DFT results

With a mean-field microkinetic model on r2SCAN+rVV10//rev-vdW-DF2 (worse than guessing on published processes), we obtain for thermal ALD cycle Rh(CH₂CHCH₂)₃/purge/HI/purge/H₂/purge for Rh growth on Rh(111) (doses: 10 Pa for 2 s then 100 Pa for 10 s then 100 Pa for 10 s, with 5 s purges) (remark: this model missed its lab check; the model has no sink for the precursor's carbon, so any that stays limits growth; the slab's lower magnetic state isn't used) a T_low of the atomic layer deposition window, scanned from 50 to 400 °C of 75 °C.

With a mean-field microkinetic model on RPBE//rev-vdW-DF2 (worse than guessing on published processes), we obtain for Ru(acac)3-based thermal ALD of ruthenium on ruthenium (101̄5) with O₂ as the reactant gas (doses: 10 Pa for 2 s then 100 Pa for 10 s, with 5 s purges, acac: acetylacetonate) (remark: this model missed its lab check; every site acts as a step edge in the model; the precursor already loosens a ligand as it lands; the model has no sink for the precursor's carbon, so any that stays limits growth; saturation is unsure, as dense layers rebuild the surface) a T_low of the atomic layer deposition window, scanned from 50 to 400 °C of 175 °C.

With a mean-field microkinetic model on rev-vdW-DF2 (worse than guessing on published processes), we obtain for thermal ALD of Ir on Ir(211) from IrF6, then H2 (doses: 10 Pa for 2 s then 100 Pa for 10 s, with 5 s purges) (remark: this model missed its lab check; every site acts as a step edge in the model; the precursor may go on decomposing, so the real window may end far lower; by-products leave only because the model's crowding weakens their binding) a T_low of the atomic layer deposition window, scanned from 50 to 400 °C of 50 °C and a T_max of the ALD window (temperature scan from 50 to 400 °C) of 175 °C.